According to hybrid DFT (HSE06), La6S2SeTe3 (C2/m, No. 12) has a density of states within about 0.4 eV of the Fermi level of 0.348 states/eV per atom.